r2SCAN+rVV10 gives a 2-atom In cluster on bare β-Si3N4(0001) (lowest flat-lying form) (remark: the surface is metastable, as it has a lower form) a shortest In-In distance within the cluster of 2.81 Å, a shortest distance to a surface N atom of 2.35 Å, a net Bader charge on the cluster of 1.18 e, a net Hirshfeld spin moment on the cluster of 0.0 μB and an adhesion energy against the free cluster frozen in this shape (positive if bound) of 5.52 eV.